Simulation summary

Mg2Rh5GeB2 in P4/mbm, #127 by r2SCAN + SOC (remark: The undoped crystal's own electrons and holes change the coefficient by 10 μV/K or more up to 10²⁰ per cm³ at 300 K, up to 10²⁰ at 600 K and up to 10²¹ at 900 K, and the second set's often at heavier doping and lower temperature too. Those values hang on the overlap, and on giving electrons and holes the same relaxation time. r2SCAN can close a real gap) -> Seebeck tensor component S_aa at 300 K without doping 18 μV K⁻¹, Seebeck tensor component S_aa at 600 K without doping 14 μV K⁻¹, Seebeck tensor component S_aa at 900 K without doping 10 μV K⁻¹, Seebeck coefficient along c at zero doping and T = 300 K 26 μV K⁻¹, Seebeck coefficient along c at zero doping and T = 600 K 39 μV K⁻¹, Seebeck coefficient along c at zero doping and T = 900 K 47 μV K⁻¹
B6C in R-3m, #166 by r2SCAN + SOC (remark: The undoped crystal's own electrons and holes change the coefficient by 10 μV/K or more up to 10²¹ per cm³ at 300 K, up to 10²¹ at 600 K and up to 10²¹ at 900 K, and the second set's often at heavier doping and lower temperature too. Those values hang on the overlap, and on giving electrons and holes the same relaxation time. r2SCAN can close a real gap) -> Seebeck tensor component S_aa at 300 K without doping 23 μV K⁻¹, Seebeck tensor component S_aa at 600 K without doping 15 μV K⁻¹, Seebeck tensor component S_aa at 900 K without doping 6 μV K⁻¹, Seebeck coefficient along c at zero doping and T = 300 K 113 μV K⁻¹, Seebeck coefficient along c at zero doping and T = 600 K 135 μV K⁻¹, Seebeck coefficient along c at zero doping and T = 900 K 133 μV K⁻¹